DFT results

At the PBEsol level, chalcopyrite silver indium telluride (+0.5% biaxial strain in the (100) plane) shows a strain energy of 0.210 meV/atom and an average in-plane stress (σxx + σyy)/2 (tensile > 0) of 0.206 GPa.